First-principles data

Calculations on GdPt (space group Pnma, no. 62) with PBE yield a crystal density of 12.74 g/cm^3, a cohesive energy (E_coh) of 5.83 eV atom⁻¹ and a DOS(EF) of 0.65 per eV per atom.

With r2SCAN+U, we obtain for Ba4Co6O13 (space group I-43m, no. 217) a crystal density of 4.41 g/cm^3.

Calculations on MgScReO6 (space group P-1, no. 2) with r2SCAN+rVV10 yield a crystal density of 5.16 g/cm^3, an E_hull (compound itself excluded from the hull) of 99 meV atom⁻¹ and a cohesive energy (E_coh) of 6.03 eV atom⁻¹.

Calculations on Ag2AlBS4 (space group Pc, no. 7) with r²SCAN yield a crystal density of 4.23 g/cm^3 and a cohesive energy (E_coh) of 4.03 eV atom⁻¹.

With r2SCAN+rVV10, we obtain for RbAgS (space group P63/mmc, no. 194) a crystal density of 4.75 g/cm^3 and a cohesive energy (E_coh) of 3.14 eV atom⁻¹.

As measured, LaCoO3 (perovskite, R-3c) has a density of 7.3 g/cm³ (from unit-cell volume). Calculations on LaCoO3 (space group P-1) with r2SCAN+U yield a crystal density of 7.11 g/cm^3.

Calculations on TiTa2Os5B2 (space group P4/mbm, no. 127) with PBE yield a crystal density of 17.14 g/cm^3, an E_hull (compound itself excluded from the hull) of -15 meV atom⁻¹, a cohesive energy (E_coh) of 8.10 eV atom⁻¹ and a DOS(EF) of 0.30 per eV per atom.

With r²SCAN, we obtain for Ti3VAl2C2 (space group P3m1, no. 156) a crystal density of 4.26 g/cm^3, an E_hull (compound itself excluded from the hull) of 8 meV atom⁻¹, a cohesive energy (E_coh) of 5.88 eV atom⁻¹ and a DOS(EF) of 0.43 per eV per atom.

Calculations on BaAl2Si2 (space group I4/mmm, no. 139) with PBEsol yield a crystal density of 3.86 g/cm^3 and a DOS(EF) of 0.23 per eV per atom.

Calculations on Li3Mn2BeP3 (space group Imm2, no. 44) with r2SCAN+rVV10 yield a crystal density of 2.83 g/cm^3 and a cohesive energy (E_coh) of 3.57 eV atom⁻¹.

With r²SCAN, we obtain for KNi2P2 (space group I4/mmm, no. 139) a crystal density of 3.93 g/cm^3, an E_hull (compound itself excluded from the hull) of 31 meV atom⁻¹, a cohesive energy (E_coh) of 3.95 eV atom⁻¹ and a DOS(EF) of 0.46 per eV per atom.

Calculations on BaCr(CO3)2 (space group I4/m, no. 87) with r2SCAN+U yield a crystal density of 3.56 g/cm^3 and an E_hull (compound itself excluded from the hull) of 128 meV atom⁻¹.

Calculations on SrF (space group Fm-3m) with PBE yield a crystal density of 3.95 g/cm^3, an E_hull (compound itself excluded from the hull) of 602 meV atom⁻¹, a cohesive energy (E_coh) of 3.73 eV atom⁻¹ and a DOS(EF) of 0.89 per eV per atom.

With PBE+U, we obtain for Fe3O2Br5 (space group Imm2) a crystal density of 3.07 g/cm^3.

Calculations on LiMnF4 (space group P2/c, no. 13) with r²SCAN yield a crystal density of 3.58 g/cm^3, an E_hull (compound itself excluded from the hull) of 16 meV atom⁻¹ and a cohesive energy (E_coh) of 4.35 eV atom⁻¹.

Calculations on Pb2Zn(BO3)2 (space group C2, no. 5) (no spin) with r2SCAN+rVV10 yield a crystal density of 7.72 g/cm^3 and a cohesive energy (E_coh) of 5.38 eV atom⁻¹.